Computed values

Formula  System  Theory  Remark  Isotropic ⁶⁹Ga hyperfine coupling a [MHz]  Axial ⁶⁹Ga hyperfine coupling b (A∥ = a + 2b) [MHz]
gallium nitride  vacancy–scandium defect pair (V_N–Sc_Ga), charge -1, spin 1, about Cs symmetry, nucleus: Ga with 3 N at 1.99 to 2.00 Å, 2.87 Å from the atom with the most spin  r2SCAN on HSE06 geometries  the ground state is unsure; the isotropic part lacks core polarization; in a test radical the isotropic part was over 25% off the all-electron value  734  25.1